First-principles data

YSe2 in #14 / DFT (r2SCAN) / bulk over shear modulus: 1.78 / longitudinal sound speed: 4.70 km/s / transverse sound speed: 2.67 km/s / mean sound speed: 2.96 km/s / Debye temperature: 309 K / minimum lattice thermal conductivity: 0.69 W/(m K)